According to transition-state theory on r2SCAN+rVV10, bis(acetylacetonato)dicarbonylruthenium adsorbed on (0001) surface of β-Si3N4 with 6.0 OH and 6.0 NH groups per square nanometre (A = 1.50 nm², P = 10 Pa) (remark: not checked against measurements; the slab has a lower form) has a log10 of the equilibrium fractional coverage by the intact molecule, ignoring reactions (250 °C) of -7.7.
According to transition-state theory on HSE06-D3(BJ)//r2SCAN+rVV10, Mo(CO)6 adsorbed on a full inhibitor layer of hexanethiol (bound by HexSH + OH* → C6H13S* + H2O; 4.5 per nm²) on a-Al2O3 slab with 7.2 surface OH per nm² (A = 1.11 nm², P = 10 Pa) (remark: not checked against measurements; one patch of a glass that a learned potential made; the slab has a lower form; with estimated vibrations) has a log10 of the equilibrium fractional coverage by the intact molecule, ignoring reactions (250 °C) of -8.6.
At the transition-state theory on r2SCAN+rVV10 level, MoOCl4 adsorbed on a full inhibitor layer of trimethoxy(propyl)silane (bound by Si(nPr)(OMe)3 + H* → SiC5H13O2* + CH4O; 2.8 per nm²) on a-SiO2 slab with 4.1 surface OH per nm² (A = 1.45 nm², P = 10 Pa) (remark: not checked against measurements; one patch of a glass that a learned potential made; the slab has a lower form; with estimated vibrations) shows a log10 of the equilibrium fractional coverage by the intact molecule, ignoring reactions (400 °C) of -9.6.
At the transition-state theory on rev-vdW-DF2//r2SCAN+rVV10 level, (cyclopentadienyl)trimethoxohafnium adsorbed on a full inhibitor layer of butanethiol (bound by BuSH → C4H9* + S* + ½ H2; 2.7 per nm²) on clean W(110) (A = 1.48 nm², P = 10 Pa) (remark: not checked against measurements; with estimated vibrations) shows a log10 of the equilibrium fractional coverage by the intact molecule, ignoring reactions (250 °C) of -8.0.
At the transition-state theory on r2SCAN+rVV10 level, tetrakis(ethylmethylamido)hafnium adsorbed on a full inhibitor layer of (dimethylamino)trimethylsilane (bound by SiMe3(NMe2) → SiC5H14N* + ½ H2; 1.9 per nm²) on clean Ru(0001) (A = 1.57 nm², P = 10 Pa) (remark: not checked against measurements; with estimated vibrations) shows a log10 of the equilibrium fractional coverage by the intact molecule, ignoring reactions (250 °C) of -10.7.
At the transition-state theory on rev-vdW-DF2//r2SCAN+rVV10 level, benzenethiol adsorbed on bare Mo(110) (1.12 nm² cell, gas at 10 Pa) (remark: this method missed its lab check on desorption) shows a log10 of the equilibrium fractional coverage by the intact molecule, ignoring reactions (250 °C) of 0.0.
At the transition-state theory on r2SCAN+rVV10 level, bis(ethylcyclopentadienyl)ruthenium adsorbed on a full inhibitor layer of 1,3-dimethylimidazol-2-ylidene (bound by IMe → C5H7N2* + ½ H2; 3.4 per nm²), less one molecule per cell, on clean (100) surface of TiN (A = 1.78 nm², P = 10 Pa) (remark: not checked against measurements; with estimated vibrations) shows a log10 of the equilibrium fractional coverage by the intact molecule, ignoring reactions (250 °C) of -5.8.
According to transition-state theory on ωB97M-V//r2SCAN+rVV10, methoxo(methyl)bis(methylcyclopentadienyl)hafnium adsorbed on a full inhibitor layer of butanethiol (bound by BuSH + OH* → C4H9S* + H2O; 3.3 per nm²) on a-HfO2 slab with 6.7 surface OH per nm² (A = 1.19 nm², P = 10 Pa) (remark: not checked against measurements; one patch of a glass that a learned potential made; with estimated vibrations) has a log10 of the equilibrium fractional coverage by the intact molecule, ignoring reactions (250 °C) of -3.7.
According to transition-state theory on rev-vdW-DF2//r2SCAN+rVV10, methoxo(methyl)bis(methylcyclopentadienyl)hafnium adsorbed on a full inhibitor layer of acetic acid (bound by AcOH → C2H3O2* + ½ H2; 6.7 per nm²), less one molecule per cell, on clean Cu(111) (A = 1.48 nm², P = 10 Pa) (remark: not checked against measurements; the inhibitors move aside, over an unknown barrier; with estimated vibrations) has a log10 of the equilibrium fractional coverage by the intact molecule, ignoring reactions (250 °C) of -10.2.
According to transition-state theory on optB88-vdW//r2SCAN+rVV10, (cyclopentadienyl)tris(dimethylamido)hafnium adsorbed on a-Ta2O5 slab with 4.7 surface OH per nm² (A = 1.27 nm², P = 10 Pa) (remark: not checked against measurements; one patch of a glass that a learned potential made; the slab has a lower form) has a log10 of the equilibrium fractional coverage by the intact molecule, ignoring reactions (250 °C) of -0.2.